Computed values

* Sc4InC2S in P-6m2, neutral S-on-In antisite defect (SIn), relative to the pure elements, supercell of 32 atoms: r2SCAN defect formation energy -1.22 eV
* B2 ScAg in Pm-3m, (110) surface, 7.2 Å film: PBEsol surface energy 1.29 J/m2
* Ba2GeSe4 in P2_1/m, Sn on the Ge site (SnGe), substituted fraction x = 1/4: r2SCAN lattice constant a 7.197 Å, lattice constant b 7.176 Å, lattice constant c 9.168 Å, mean distance from the doped site to its 4 nearest neighbours 2.511 Å, change in volume per atom 1.616 %
* Ca2AgCu2 in C2/c, (010) face, slab thickness = 5.6 Å: PBEsol work function 3.13 eV
* YMgZn11 in P1, far pair: HSE06 (remark: doubtful: it includes the strain energy of another functional's geometry) interaction energy of the pair (negative for attraction) -0.016 eV
* YbNbO4 in I4_1/amd: HSE06 bulk modulus 147 GPa
* PdRhSe3 in R-3: LDA density of states within about 0.4 eV of the Fermi level 0.570 states/eV per atom
* BaCu2Al in R-3m, (10-10) face, slab thickness = 12.3 Å: HSE12 (remark: doubtful) density of states within about 0.2 eV of the Fermi level 0.367 states/eV per atom